First-principles data

Compound  Symmetry  Case  Method  Remark  Result
rhombohedral Ge2Te3 (11-20) surface  R-3m, no. 166  4.1 Å film  DFT-LDA  -  work function Φ 5.2 eV
orthorhombic KLaYMnO5  Imm2, no. 44  -  r²SCAN+rVV10  -  formation energy per atom -3.0 eV per atom
tetragonal YTaO4 (1 1 0) surface  I41md, no. 109  7.3 Å film  GGA-PBEsol  -  VBM depth below vacuum 7.1 eV
tetragonal Ga2GeSe (1 1 0) surface  I-42d, no. 122  10.1 Å film  HSE  -  VBM depth below vacuum 5.2 eV
hexagonal Nb2GaN (10-10) surface  P63/mmc, no. 194  10.8 Å film  HSE  doubtful: it includes the strain energy of another functional's geometry  surface formation energy 2.5 J/m^2
cubic HfIrCoAl (1 1 0) surface  F-43m, no. 216  4.3 Å film  PET-OMat-S (machine-learned potential)  -  surface formation energy 1.7 J/m^2
Hf2Rh2Au  P4/mbm  (100) surface, 3.7 Å film  HSE  -  work function Φ 4.5 eV
orthorhombic MoCo2 (0 0 1) surface  Cmcm, no. 63  8.2 Å film  r²SCAN  -  net magnetization 0.7 μB/atom